First-principles data

| formula | symmetry | system | functional | V/N [Å3/atom] |
|---|---|---|---|---|
| MoWCo8Pt2 | Pmn21 | 2 + 2 superlattice | EAM (force field) | 12.6 |